{"formula": "ordered Sn0.5Ge0.5O2", "sg": "#65", "xc": "PBEsol0", "calculated smallest direct gap [eV]": 3.257}
{"formula": "GaIn3Se3S", "sg": "#160", "case": "sheared by +1.2% between the [11-20] and [0001] axes", "xc": "vdW-DF2", "electron effective mass [electron masses]": 0.08}
{"formula": "MnCuPO5", "sg": "#2", "xc": "DFT (r2SCAN)", "density [g/cm³]": 4.304, "mean distance to the nearest neighbour [Å]": 1.663, "lattice constant a [Å]": 5.236, "lattice constant b [Å]": 5.337, "lattice constant c [Å]": 6.993, "mean distance from the Cu site to its 6 nearest neighbours [Å]": 2.141}
{"formula": "CdTiO3", "sg": "Pmc21", "xc": "DFT-PBEsol", "energy relative to the Pna21 structure [meV/atom]": 0.13}
{"formula": "GaCo2Zr Heusler alloy", "xc": "DFT (LDA)", "remark": "doubtful: the smearing may have much effect on the result", "magnetic moment [μB per atom]": 0.09}
{"formula": "YSc2AlC", "sg": "P4/mmm", "xc": "vdW-DF2", "formation energy [eV per atom]": -0.63}
{"formula": "Pt2V2S6TeSe", "sg": "#1", "case": "magnetic moments reversed on every other (001) plane", "xc": "rVV10", "magnetic moment [μB per atom]": 0.01}
{"formula": "RhAgRb2Cl6", "sg": "#225", "xc": "DFT (r2SCAN)", "hole mass (harmonic mean over directions) [m_e]": 2.685}
{"formula": "HfCo4Zn2Ge", "sg": "P4/mmm", "case": "on the lattice of HfRu4Zn2Ge", "xc": "PBEsol+SOC", "density of states within about 0.2 eV of the Fermi level [states/eV per atom]": 0.636, "largest spin moment on one atom [μB]": 0.106, "largest orbital moment on one atom, in size [μB]": 0.004}
{"formula": "BiCdAsO5", "sg": "#2", "case": "+3% (001) biaxial strain", "xc": "hybrid DFT (HSE06)", "calculated smallest direct gap [eV]": 4.566}
{"formula": "In2Ga3As5", "sg": "Imm2", "case": "+3% biaxial strain in the (001) plane", "xc": "GW (G0W0@HSE06)", "calculated band gap [eV]": 0.60, "experiment": "Ga0.6In0.4As (alloy, F-43m): band gap 0.9 eV (polycrystal, direct, n-type, extrapolated to 0 K, optical absorption)"}
{"formula": "Au2NiSn", "sg": "P4/mmm", "xc": "MACE-MPA-0 (machine-learned potential)", "lowest optical phonon at the zone centre (negative if imaginary) [cm⁻¹]": 45.91}